[HISS+SOC] Sc₂PtPd, (110) slab, about 9 Å thick, with Li for the outermost Pd: work function Φ = 3.68 eV
[hybrid DFT (HSE06)] GeSi5 (P2), In substituting for Ge, 1 in 8 (remark: doubtful: it includes the strain energy of another functional's geometry): energy of substitution = 1.71 eV
[LAK] CdHg₂S₃ (Cmc2₁, orthorhombic): m_h* (harmonic average over directions) = 0.236 m_0
[DFT-PBEsol] CoCu₅Al (I4mm, tetragonal): V/N = 11.6 A^3/atom